| Crystal | Symmetry | System | Theory | Smallest-magnitude principal component of the carbon-13 HFC tensor [MHz] | ¹³C hyperfine tensor eigenvalue with the second-largest absolute value [MHz] | Largest-magnitude principal component of the carbon-13 HFC tensor [MHz] | Core polarisation term of the ¹³C isotropic HFCC [MHz] |
|---|---|---|---|---|---|---|---|
| 4H-SiC | P63mc | O on C's site next to a vacancy of Si, 4H polytype, charge 0, spin 1, on the hexagonal site of C and the quasi-cubic site of Si, about Cs symmetry, nucleus: C with 3 Si at 1.82 to 1.83 Å, 3.3 Å from the atom with the most spin | HSE06 | 47.2 | 47.8 | 103 | -20.9 |